With RPBE//rev-vdW-DF2, we obtain for the reaction Rh(acac)(cod)* → Rh(cod)* + acac* on Rh(111) precovered with 2.5 CH3 per nm² (1.57 nm² cell, acac: acetylacetonate, cod: 1,5-cyclooctadiene) (remark: the layer rearranges into a higher form than its reference, and a lower one may exist; the search may have missed a lower arrangement of the layer; any barrier to entering the layer is left out; DFT didn't follow the whole path) an energy of the transition state relative to the gas-phase reactant of 0.76 eV.

Calculations on a Hf atom (bonded to 3 N and 5 C, and to O and F of the surface) of intact adsorbed HfCp(NMe2)3 on fluorinated monoclinic HfO2(001), with 7.6 bridging F per nm² (coverage 0.95 per nm²) with r2SCAN ΔSCF on r2SCAN+rVV10 geometries (remark: not checked against measurements; one of several forms of this termination; the surface is metastable, as it has a lower form; less sure for a transition metal in a compound) yield a core-level Hf 4f7/2 binding-energy shift (relative to Hf bonded to 3 N and 5 C in gaseous HfCp(NMe2)3) of 1.61 eV, an initial-state part of the Hf 4f7/2 shift (relative to Hf bonded to 3 N and 5 C in gaseous HfCp(NMe2)3) of 2.63 eV and a final-state (screening) part of the Hf 4f7/2 shift (relative to Hf bonded to 3 N and 5 C in gaseous HfCp(NMe2)3) of -1.02 eV.

Calculations on a Ga atom (bonded to 5 O at 1.82 to 2.06 Å) in amorphous 3:2:1 indium-gallium-zinc oxide (defect-free, quenched sample 4) with r2SCAN (remark: such values missed their lab check; a learned potential made the glass) yield a quadrupole coupling C_Q of ⁷¹Ga of -14.0 MHz and a field-gradient asymmetry η of 0.69.

Calculations on the aqueous cleavage of the Ge-Si bond of GeH2(SiH3)-SiH3 (a cluster model of SiGe) by F⁻ (no further explicit waters, etchant at 1 mol/L, direct path with no adduct) with r2SCAN-D4/SMD//B3LYP-D4 (remark: this method missed its lab check; the change with temperature is unreliable; rough, as its top isn't a saddle; with so few waters the barrier may be far off; ωB97M-V's barriers for Ge and SiGe are far above those from measured etch rates) yield a log10 of the Eyring rate per bond in s⁻¹ (80 °C, 1 mol/L of etchant) of -2.0.